Simulation summary

r2SCAN+rVV10 run on P-doped silica glass (PSG, atomic P/Si = 1/8, Si₃₂P₄O₇₄ supercell), reaction Si-O + CH3OH → Si-OCH3 + H-O of one molecule with one Si-O bond, at one 1.61 Å bond picked as typical, with the attacked Si bonded to 4 O, and the leaving O to 2 Si at an angle of 162° to the bond, in the product (remark: the glass is a bond-switching model) finished: QTAIM charge of the attacked Si center = 3.26 e, atoms-in-molecules (AIM) net charge of the leaving oxygen = -1.46 e, q_Bader(O of the molecule) = -1.38 e, Bader charge on the transferred H atom = 0.66 e
r2SCAN+rVV10 run on SiO₂ (amorphous, low density), reaction Si-O + H2 → Si-H + H-O of one molecule with one Si-O bond, at one 1.63 Å bond picked for a low transition state, with the attacked Si bonded to 4 O, and the leaving O to 2 Si at an angle of 125° to the bond, before the molecule comes (remark: the glass is a bond-switching model) finished: QTAIM charge of the attacked Si center = 3.26 e, atoms-in-molecules (AIM) net charge of the leaving oxygen = -1.63 e
r2SCAN+rVV10 run on amorphous SiCN:H dielectric whose H atomic fraction is 21% (represented by Si₄₆N₃₂C₂₆H₂₈), reaction Si-C + H2 → Si-H + H-C of one molecule with one Si-C bond, at one 1.96 Å bond picked as typical, with the attacked Si bonded to 3 N and 1 C, and the leaving C to 4 Si at angles of 111°, 122° and 127° to the bond, at the transition state (remark: the glass is a bond-switching model; other bonds change too) finished: QTAIM charge of the attacked Si center = 2.94 e, atoms-in-molecules (AIM) net charge of the leaving carbon = -2.37 e, net Bader charge on the reacting molecule's attacking H = -0.51 e, Bader charge on the transferred H atom = 0.13 e
r2SCAN+rVV10 run on amorphous SiO_x (x = 1.5) in a supercell of composition Si₄₄O₆₆, reaction Si-O + HCl → Si-Cl + H-O of one molecule with one Si-O bond, at one 1.66 Å bond picked for a low transition state, with the attacked Si bonded to 3 O and 1 Si, and the leaving O to 2 Si at an angle of 121° to the bond, with the molecule beside it, before it reacts (remark: the glass is a bond-switching model) finished: QTAIM charge of the attacked Si center = 2.26 e, atoms-in-molecules (AIM) net charge of the leaving oxygen = -1.62 e, q_Bader(Cl of the molecule) = -0.40 e, Bader charge on the transferred H atom = 0.40 e
r2SCAN+rVV10 run on Si₃₀C₁₀O₅₅H₃₀ supercell representing OSG (SiCOH) with 1 terminal methyl per 3 Si, reaction Si-O + H2S → Si-SH + H-O of one molecule with one Si-O bond, at one 1.6 Å bond picked as typical, with the attacked Si bonded to 4 O, and the leaving O to 2 Si at an angle of 145° to the bond, in the product (remark: the glass is a bond-switching model) finished: QTAIM charge of the attacked Si center = 3.13 e, atoms-in-molecules (AIM) net charge of the leaving oxygen = -1.49 e, q_Bader(S of the molecule) = -0.65 e, Bader charge on the transferred H atom = 0.66 e
r2SCAN+rVV10 run on HfSiO₄ with an amorphous structure, reaction Si-O + CH3OH → Si-OCH3 + H-O of one molecule with one Si-O bond, at one 1.59 Å bond picked for a low product, with the attacked Si bonded to 4 O, and the leaving O to 1 Si and 1 Hf at an angle of 103° to the bond, before the molecule comes (remark: a learned potential made the glass) finished: QTAIM charge of the attacked Si center = 3.23 e, atoms-in-molecules (AIM) net charge of the leaving oxygen = -1.45 e
r2SCAN+rVV10 run on BPSG oxide with atomic ratios B/Si = 3/14 and P/Si = 2/14 (simulation cell Si₂₈B₆P₄O₇₅), reaction Si-O + CH3OH → Si-OCH3 + H-O of one molecule with one Si-O bond, at one 1.63 Å bond picked for a low transition state, with the attacked Si bonded to 4 O, and the leaving O to 1 P and 1 Si at an angle of 151° to the bond, before the molecule comes (remark: the glass is a bond-switching model) finished: QTAIM charge of the attacked Si center = 3.27 e, atoms-in-molecules (AIM) net charge of the leaving oxygen = -1.60 e
r2SCAN+rVV10 run on Si₃₂C₁₆O₄₈H₃₂ model of organosilicate glass (SiCOH) in which one bridge in four is CH₂, reaction Si-C + CH3OH → Si-OCH3 + H-C of one molecule with one Si-C bond, at one 1.86 Å bond picked for a low transition state, with the attacked Si bonded to 3 O and 1 C, and the leaving C to 2 H and 2 Si at angles of 108°, 111° and 114° to the bond, before the molecule comes (remark: the glass is a bond-switching model) finished: QTAIM charge of the attacked Si center = 3.15 e, atoms-in-molecules (AIM) net charge of the leaving carbon = -1.45 e
r2SCAN+rVV10 run on hydrogenated amorphous silicon-carbon alloy (a-SiC:H) with 42 at.% H (model composition Si₄₀C₄₄H₆₀), reaction Si-CH3 + HBr → Si-Br + CH4 of one molecule with one Si-CH3 bond, at one 1.89 Å bond picked as typical, with the attacked Si bonded to 3 C and 1 Si, and the leaving C to 3 H and 1 Si at angles of 107°, 107° and 119° to the bond, with the molecule beside it, before it reacts (remark: the glass is a bond-switching model) finished: QTAIM charge of the attacked Si center = 2.01 e, atoms-in-molecules (AIM) net charge of the leaving carbon = -0.69 e, q_Bader(Br of the molecule) = -0.21 e, Bader charge on the transferred H atom = 0.18 e
r2SCAN+rVV10 run on a-SiO₂ (1 OH per 6 Si, Si₃₆O₇₅H₆ supercell), reaction Si-OH + CH3OH → Si-OCH3 + H2O of one molecule with one Si-OH bond, at one 1.61 Å bond picked as typical, with the attacked Si bonded to 4 O, and the leaving O to 1 H and 1 Si at an angle of 123° to the bond, in the product (remark: the glass is a bond-switching model) finished: QTAIM charge of the attacked Si center = 3.26 e, q_Bader(O of the molecule) = -1.40 e